{"formula": "an As vacancy near the interface of pseudomorphic In0.5Ga0.5As on InP(001)", "case": "6.6 Å into the In0.5Ga0.5As from interface 1, at a site bonded to 2 Ga + 2 In", "xc": "DFT-HSE06", "remark": "one site in one model; one charge is only metastable; the defect moves or rebonds away from this site; not converged with the cell's size; this method missed its lab check", "thermodynamic charge transition level ε(-2/-3) referenced to the InP valence band maximum [eV]": 1.44, "thermodynamic transition level (-2/-3), energy below the conduction band edge of InP [eV]": -0.12}
{"formula": "clean Ru(0001)", "case": "Cl atom (bonded to P) of intact adsorbed PCl3, coverage 0.99 per nm²", "xc": "PBEsol ΔSCF on r2SCAN+rVV10 geometries", "remark": "not checked against measurements; at best metastable, as a reacted form is lower", "ΔBE(Cl 2p3/2) vs. Cl bonded to P in PCl₃(g) (adsorbate-free surface work function Φ added) [eV]": -2.17}
{"formula": "Ge(100)-(2×1), with one OH and one H on each dimer, and every OH on the same side of the row, after replacing 1.6 OH per nm² by Cl", "case": "1.28 nm² cell", "xc": "r2SCAN+rVV10", "pre-modification mean Bader charge of surface Ge that becomes bonded to 1 added Cl [e]": 0.48, "mean net atomic charge (Bader) after modification, surface Ge with 1 added Cl neighbours [e]": 0.46, "avg. Ge-Ge back bond length, surface before modification, intact bonds, surface Ge with 1 added Cl [Å]": 2.469, "average backbond length to Ge after the modification for surface Ge bound to 1 of the added Cl (intact backbonds only) [Å]": 2.474}
{"formula": "HfF₄(-111)", "case": "reaction Hf* + 4 F* + 4 HCl(g) → Hf vacancy + HfCl4(g) + 4 HF(g) at a top Hf atom (originally bonded to 6 F), 1.78 nm² cell", "xc": "RPBE//r2SCAN+rVV10", "remark": "r2SCAN+rVV10 missed its lab check on which materials etch", "overall reaction energy per atom removed [eV]": 2.06}
{"formula": "fcc Rh symmetric tilt Σ5 (310)/[001] GB with Zr solute", "case": "one solute atom per 0.91 nm²", "xc": "DFT-PBEsol", "remark": "only its sign in r2SCAN was checked against measurements", "Rice-Wang strengthening energy per solute atom (positive = strengthening, negative = embrittling), solute in its most stable site on either fracture surface [eV]": 0.43}
{"formula": "clean W(110)", "case": "I atom (in I3Ti; bonded to Ti, and to W of the surface) of reacted TiI4 (split into I3Ti (on W) and I (on W)), coverage 0.88 per nm²", "xc": "r2SCAN on r2SCAN+rVV10 geometries", "remark": "other products may be lower", "Bader effective charge of iodine in the ground state [e]": -0.53, "Bader charge of I with the core hole (hole charge included) [e]": -0.07, "screening electrons gained by the adsorbate with the core hole (Bader count, which overstates charge transfer)": 0.72}
{"formula": "W at the Cu(111)/3C-SiC(111) coincidence interface with Si-terminated SiC", "case": "substituting for Cu 1.0 Å from the interface plane, one solute atom per 0.72 nm², matched at 13:9 surface cells, rotated by 13.9°, SiC strained by -1.4% and -1.4%", "xc": "DFT-r2SCAN", "remark": "not checked against measurements; an idealized interface, with no sites tried inside the SiC", "segregation energy ΔE_seg from a bulk Cu substitutional site (negative if bound) [eV]": -1.16}
{"formula": "Ni-site Sn in amorphous Ni₅₀Ta₅₀", "case": "mean over sites", "xc": "PBEsol on r2SCAN geometries", "remark": "not checked against measurements; a learned potential made the glass; only 2 sites gave a value; sites were chosen for an easy hop of the host's atom", "binding energy to a neighboring Ni vacancy (positive = attractive) [eV]": 0.36}